Computed values

B3LYP-D4/C-PCM predicts that the second intermediate in the aqueous cleavage of the Ge-N bond of GeF3-NH2 (a cluster model of the oxidised surface of a nitride of Ge) by HCl (3 further explicit waters, etchant at 1 mol/L, its parts already together, associative path; at this point: adduct) has a Ge–N distance to the leaving group of 1.934 Å, a length of the new Ge-Cl bond of 2.168 Å and an angle θ between the newly formed bond and the bond to the leaving group (LG) of 121 deg. B3LYP-D4/C-PCM gives the first intermediate in the aqueous cleavage of the Ge-N bond of GeF3-NH2 (a cluster model of the oxidised surface of a nitride of Ge) by HCl (3 further explicit waters, etchant at 1 mol/L, its parts already together, associative path; at this point: adduct) a Ge–N distance to the leaving group of 1.853 Å, a length of the new Ge-Cl bond of 2.188 Å and an angle θ between the newly formed bond and the bond to the leaving group (LG) of 127 deg. B3LYP-D4/C-PCM predicts that the second transition state in the aqueous cleavage of the Ge-N bond of GeF3-NH2 (a cluster model of the oxidised surface of a nitride of Ge) by water (3 further explicit waters, in pure water, associative path; at this point: H transfer) has a Ge–N distance to the leaving group of 1.834 Å and an unsigned wavenumber of the imaginary mode of 559 cm^-1.